Calculated properties

monoclinic ordered LaZnAs0.5P0.5 (space group C2/m)
functional: PBEsol
bulk modulus B: 85 GPa

ZrRuIrAl (space group F-43m)
functional: PET-OMat-S (machine-learned potential)
bulk modulus B: 202 GPa

trigonal SrLaAg2P2 (space group P-3m1)
functional: PET-MAD-S 1.6 (machine-learned potential)
bulk modulus B: 64 GPa

orthorhombic Ti2Ga3N5 (space group Imm2)
functional: PBEsol
bulk modulus B: 189 GPa

hexagonal LiSr2AgP2 (space group P-6m2)
functional: MACE-MPA-0 (machine-learned potential)
bulk modulus B: 52 GPa

rhombohedral KLaIn2Br6 (space group R3)
functional: HSE06
bulk modulus B: 11 GPa

hexagonal TiRhGe (space group P6_3/mmc)
functional: PBEsol
bulk modulus B: 192 GPa

Mg2Hf2As3P (space group Pm)
functional: PBEsol
bulk modulus B: 87 GPa

tetragonal Fr2MoOCl5 (space group I4mm)
functional: PBEsol
bulk modulus B: 11 GPa

tetragonal KNa2VO4 (space group I-42m)
functional: PET-MAD-S 1.6 (machine-learned potential)
bulk modulus B: 46 GPa

VTa3Nb2C6 (space group P3m1)
functional: MACE-MPA-0 (machine-learned potential)
bulk modulus B: 340 GPa

cubic V6PtSi (space group Pm-3)
functional: PBEsol
bulk modulus B: 225 GPa

rhombohedral ordered In0.8Ga0.2P0.2Sb0.8 (space group R3m)
functional: PBEsol
bulk modulus B: 47 GPa

tetragonal ScY4N5 (space group I4/m)
functional: PET-MAD-S 1.6 (machine-learned potential)
bulk modulus B: 151 GPa

TiTa2C2 (space group Immm)
functional: SevenNet-0 (machine-learned potential)
bulk modulus B: 222 GPa

ZrNbSe4 (space group I-4m2)
functional: PBEsol
bulk modulus B: 62 GPa

monoclinic Tl2MoO2S2 (space group C2/c)
functional: HSE12s
bulk modulus B: 10 GPa

Nb2Ni4Al3Ge3 (space group I4/mmm)
functional: PBEsol
bulk modulus B: 165 GPa

monoclinic Ba3RhO6 (space group C2/m)
functional: MACE-MPA-0 (machine-learned potential)
remark: not the ground state
bulk modulus B: 72 GPa

La2TaNbO8 (space group Cm)
functional: PBEsol
bulk modulus B: 131 GPa

trigonal LiScSTe (space group P3m1)
functional: PBEsol
bulk modulus B: 46 GPa

Be4SeO3 (space group P-43m)
functional: LDA
bulk modulus B: 164 GPa

tetragonal Na2CdI4 (space group I-42m)
functional: B3LYP+SOC
bulk modulus B: 5 GPa

monoclinic SbInSe2Te (space group Cm)
functional: rVV10
bulk modulus B: 35 GPa

TaW2MoAs4 (space group Amm2)
functional: PET-MAD-S 1.6 (machine-learned potential)
bulk modulus B: 186 GPa

tetragonal BaAuPb3 (space group I4mm)
functional: AM05
bulk modulus B: 45 GPa

Na4OBrI (space group I4mm)
functional: SevenNet-l3i5 (machine-learned potential)
bulk modulus B: 21 GPa

orthorhombic K2Li2ZrTe4 (space group C222)
functional: PET-OMat-S+D3(BJ) (machine-learned potential)
bulk modulus B: 16 GPa

triclinic ordered Nb4Mo0.5W0.5 (space group P-1)
functional: PET-OMat-S (machine-learned potential)
bulk modulus B: 186 GPa

rhombohedral TiW2Nb3C3 (space group R3)
functional: PBEsol
bulk modulus B: 256 GPa

Cu2AlGaO4 (space group P-6m2), 2 + 2 superlattice
functional: PET-MAD-S 1.6 (machine-learned potential)
bulk modulus B: 175 GPa

orthorhombic ordered Ga0.6Al0.4As0.8Sb0.2 (space group Imm2)
functional: PET-OMat-S (machine-learned potential)
bulk modulus B: 58 GPa